Calculated properties

| Compound | Space group | Theory | Result |
|---|---|---|---|
| HfTaFe | I4mm | r2SCAN | shear modulus μ 73.9 GPa; E 192 GPa; Poisson's ratio ν 0.30; density 13.8 g/cm³; bulk modulus −V(∂P/∂V) 160 GPa; universal anisotropy 0.27 |
| Rh2SiBi | Pmc21 | r2SCAN | real part of the dielectric function at 633 nm 6.6; imaginary part of the dielectric function at 633 nm 23 |
| TlMn2In2Cl7 | C2/m | r2SCAN+U+rVV10 | splitting between the top valence band and the next same-spin band 0.07 eV |
| Sc2RuZn3 | R-3m | r2SCAN | principal EFG component Vzz at the Sc site 2.10 ×10²¹ V/m²; scandium electric field gradient (EFG) asymmetry parameter 0.00; unsigned quadrupole coupling constant (QCC) of Sc 11.2 MHz; highest Sc NQR frequency 2.39 MHz; principal EFG component Vzz at the Ru site -0.04 ×10²¹ V/m²; principal EFG component Vzz at the Zn site -6.31 ×10²¹ V/m² |